{"compound": "amorphous phase of ZrO2", "system": "one Ar atom, at the top of the barrier for crossing a ring of 5 Zr and 5 O at one periodic cell's bottleneck, centred 1.39 Å from the nearest atom of the undisturbed structure, closest gas–glass contact Ar–O 2.55 Å", "method": "r2SCAN+rVV10", "remark": "a learned potential made the glass; bonds of the glass change; a lower path may be missing", "Bader topological charge of Ar [e]": -0.05, "max. glass-atom displacement [Å]": 1.67, "strain energy E_strain of the host glass [eV]": 3.94, "strain energy remaining after removal of the gas [eV]": 0.16}
{"compound": "phosphosilicate glass with one P to eight Si (modelled as Si32P4O74)", "system": "one Ar atom, at one cell's bottleneck, in a ring of 9 Si and 9 O atoms, centred 1.56 Å from the nearest atom of the undisturbed glass, closest contact Ar to O 2.63 Å, at the transition state", "method": "r2SCAN+rVV10", "remark": "the glass is a bond-switching model", "Bader topological charge of Ar [e]": -0.01, "max. glass-atom displacement [Å]": 1.23, "strain energy E_strain of the host glass [eV]": 1.02}
{"compound": "borophosphosilicate glass with three B and two P to 14 Si (modelled as Si28B6P4O75)", "system": "one Ar atom, at one cell's bottleneck, in a ring of 7 Si, 1 B, 3 P and 11 O atoms, centred 2.36 Å from the nearest atom of the undisturbed glass, closest contact Ar to O 2.69 Å, at the transition state", "method": "r2SCAN+rVV10", "remark": "the glass is a bond-switching model", "Bader topological charge of Ar [e]": 0.00, "max. glass-atom displacement [Å]": 0.54, "strain energy E_strain of the host glass [eV]": 0.40}
{"compound": "hydrogenated amorphous silicon carbonitride (SiCN:H) with 39% H (modelled as Si36N22C28H54)", "system": "one Ar atom, at one cell's lowest site, centred 2.86 Å from the nearest atom of the undisturbed glass, closest contact Ar to H 2.88 Å, at rest", "method": "r2SCAN+rVV10", "remark": "the glass is a bond-switching model", "Bader topological charge of Ar [e]": -0.01, "max. glass-atom displacement [Å]": 0.16, "strain energy E_strain of the host glass [eV]": 0.00}
{"compound": "amorphous phase of Si3N4", "system": "one Ar atom, TS geometry, diffusion bottleneck of a single cell, ring with 5 Si and 5 N, center 2.03 Å from the nearest atom of the guest-free host, shortest contact d(Ar–Si) = 2.40 Å", "method": "r2SCAN+rVV10", "remark": "a learned potential made the glass; bonds of the glass change", "Bader topological charge of Ar [e]": -0.12, "max. glass-atom displacement [Å]": 0.65, "strain energy E_strain of the host glass [eV]": 2.66}
{"compound": "densified vitreous SiO2", "system": "one Ar atom, at the top of the barrier for crossing a ring of 9 Si and 9 O at one periodic cell's bottleneck, centred 1.99 Å from the nearest atom of the undisturbed structure, closest gas–glass contact Ar–O 2.54 Å", "method": "r2SCAN+rVV10", "remark": "the glass is a bond-switching model", "Bader topological charge of Ar [e]": -0.01, "max. glass-atom displacement [Å]": 0.60, "strain energy E_strain of the host glass [eV]": 0.98}
{"compound": "amorphous phase of HfO2", "system": "one Ar atom, at the top of the barrier for crossing a ring of 4 Hf and 4 O at one periodic cell's bottleneck, centred 1.78 Å from the nearest atom of the undisturbed structure, closest gas–glass contact Ar–O 2.40 Å", "method": "r2SCAN+rVV10", "remark": "a learned potential made the glass; bonds of the glass change; a lower path may be missing", "Bader topological charge of Ar [e]": -0.01, "max. glass-atom displacement [Å]": 1.02, "strain energy E_strain of the host glass [eV]": 2.23}
{"compound": "amorphous porous organosilicate (SiCOH) with a 2:3 molar ratio of methyl groups to silicon (Si27C18O45H54 structural model)", "system": "one Ar atom, at rest in the deepest energy well of a single cell, centered 2.95 Å from the closest atom of the undisturbed matrix, with a closest contact of 2.99 Å between Ar and H", "method": "r2SCAN+rVV10", "remark": "the glass is a bond-switching model", "Bader topological charge of Ar [e]": 0.00, "max. glass-atom displacement [Å]": 0.05, "strain energy E_strain of the host glass [eV]": 0.00}
{"compound": "borosilicate glass with an atomic ratio B:Si = 4:15 (modeled as Si30B8O72)", "system": "one Ar atom, at rest in the deepest energy well of a single cell, centered 3.39 Å from the closest atom of the undisturbed matrix, with a closest contact of 3.41 Å between Ar and O", "method": "r2SCAN+rVV10", "remark": "the glass is a bond-switching model", "Bader topological charge of Ar [e]": 0.00, "max. glass-atom displacement [Å]": 0.02, "strain energy E_strain of the host glass [eV]": 0.00}